Compound	System	Functional	Remark	Quadrupole coupling C_Q of ¹⁷O [MHz]
amorphous form of InGaZnO4	O atom (bonded to 2 In and 1 Ga; 3.03 Å from the defect) at an O vacancy holding one H (charge -1; as H on metal; the missing O was bonded to 3 In and 1 Zn; nearest metals Zn at 1.6 Å, In at 1.9 Å, In at 2.4 Å, In at 2.4 Å and Ga at 3.5 Å)	LAK on r2SCAN geometries	such values missed their lab check; a learned potential made the glass; metals trap two of the electrons, and in HSE06 such forms are almost never as stable as charge +1	5.21